DFT results

* Al4GeO8 (C2/m): hybrid DFT (HSE06) formation energy -2.81 eV per atom
* ordered Mg0.75Zn0.25O (No. 31): DFT (r2SCAN) density 3.56 g/cm³, energy above competing phases 82 meV/atom, cohesive energy 4.80 eV/atom
* Mg2TeSe (R3m): Boltzmann equation in r2SCAN+rVV10 share of the lattice thermal conductivity that is tunnelling between modes at 300 K by the Boltzmann equation in r2SCAN 1.00 %, ratio of the best direction's lattice thermal conductivity to the worst's at 300 K by the Boltzmann equation in r2SCAN 1.26, lattice thermal conductivity in its worst direction at 300 K by the Boltzmann equation in r2SCAN 10.39 W/(m K), mean width of the phonons, as a share of their frequency, at 300 K by the Boltzmann equation in r2SCAN 0.80 %, mean lattice thermal conductivity in r2SCAN with dispersion forces at 300 K 12.2 W/(m K)
* WNa4O5 (No. 2): TASK calculated excess of the least direct gap over the band gap in TASK 0.01 eV
* HgNa2GeTe4 (301) surface (No. 82): DFT (r2SCAN) (remark: perhaps lowered by a distortion) surface energy 0.20 J/m²
* CrRuP (Pnma): time-dependent r2SCAN main peak of electron energy loss by TDDFT 24.1 eV
* Sn2Sr5As6 (No. 55): hybrid DFT (HSE06) calculated band gap 0.68 eV
* SnZnSrSe4 (No. 43): r2SCAN+rVV10 magnetic moment 0.00 μB per atom
* Zr5In2N3 (No. 166): DFT (r2SCAN) phonon-limited resistivity at 300 K along the best direction 60.15 μΩ cm
* Cd2MgO3 (No. 36): DFT (r2SCAN) lattice thermal conductivity along a at 300 K by the Boltzmann equation in r2SCAN 6.74 W/(m K), lattice thermal conductivity along b at 300 K by the Boltzmann equation in r2SCAN 8.32 W/(m K), lattice thermal conductivity along c at 300 K by the Boltzmann equation in r2SCAN 11.18 W/(m K), free path beyond which half of the heat is carried at 300 K by the Boltzmann equation in r2SCAN 74.0 nm, mean lattice thermal conductivity with one isotope of each element at 300 K by the Boltzmann equation in r2SCAN 8.99 W/(m K), share of the heat-carrying phonons' scattering that is by four-phonon collisions at 300 K by the Boltzmann equation in r2SCAN 10.5 %
* TiLi4O4 (No. 63): DFT (r2SCAN) bulk modulus 86 GPa
* SnCdAsP (No. 24): harmonic phonons in HSE06 (as a correction to r2SCAN's) mean phonon frequency by HSE06 172 cm⁻¹, zero-point energy by HSE06 32.1 meV per atom, lowest phonon among the waves that double the cell (negative if imaginary) by HSE06 45 cm⁻¹, top of the phonon spectrum by HSE06 340 cm⁻¹, root-mean-square displacement of Sn along one axis at 0 K by HSE06 0.0385 Å, mean force constant of Sn by HSE06 177 N/m
* double perovskite UMgSr2O6 (010) surface: DFT (r2SCAN) surface energy 1.09 J/m²
* BeMgSi2Sb4 (No. 82): DFT (r2SCAN) lattice thermal conductivity in its best direction at 300 K by the Boltzmann equation in r2SCAN 23.07 W/(m K)
* NiTlNaF6 (No. 163): hybrid DFT (HSE06) free path beyond which half of the heat is carried at 300 K by the Boltzmann equation in HSE06 11.7 nm, share of the heat-carrying phonons' scattering that is by four-phonon collisions at 300 K by the Boltzmann equation in HSE06 13.3 %
* Ag2Ca4O7 (No. 14), temperature: 600, carriers: holes, doping: 19: r2SCAN+U calculated band gap with spin-orbit coupling 0.92 eV